Calculated properties

crystal & symmetry & case & method & bulk modulus [GPa] \\
\hline
BaSi4O9 & C2 & - & HISS & 166 \\
RhCo$_{2}$Pt$_{2}$ & C2/m, No. 12 & - & MACE-MPA-0 (machine-learned potential) & 237 \\
Ir$_{3}$Pd & Pmmn, No. 59 & on the lattice of Co3Pd & DFT (r2SCAN) & 773 \\
ScNi$_{2}$Cd & Fm-3m, No. 225 & - & DFT (r2SCAN) & 127 \\
CaPbTeO$_{6}$ & P312, No. 149 & on the lattice of SrPbTeO6 & MACE-MPA-0 (machine-learned potential) & 59 \\
Zr$_{6}$GeBi$_{2}$ & P-62c, No. 190 & - & MACE-MPA-0 (machine-learned potential) & 105 \\
AuGaS2 & P42/m & on the lattice of AuAlS2 & hybrid DFT (HSE06) & 10 \\
RuPt$_{3}$Al$_{4}$ & P4/mmm, No. 123 & - & DFT (r2SCAN) & 211 \\
Pt$_{2}$Mg$_{3}$ & P-3m1, No. 164 & - & HSE12s & 90 \\
Ti2S & P63/mmc & - & GFN1-xTB (tight binding) & 84 \\
TiHfCr & Imma, No. 74 & - & DFT (r2SCAN) & 140 \\
Ba$_{2}$UMnO$_{6}$ & Fm-3m, No. 225 & - & MACE-MPA-0 (machine-learned potential) & 114 \\
La$_{2}$RhIn$_{4}$Ge$_{2}$ & I4/mmm, No. 139 & - & DFT-PBEsol & 77 \\
GeRhF$_{6}$ & R-3, No. 148 & - & SevenNet-l3i5 (machine-learned potential) & 52 \\
Pd$_{6}$Ag$_{2}$B & Fm-3m, No. 225 & - & MACE-MPA-0 (machine-learned potential) & 126 \\
CaAuAg$_{3}$ & I4mm, No. 107 & on the lattice of CaAuCd3 & DFT-PBEsol & 39 \\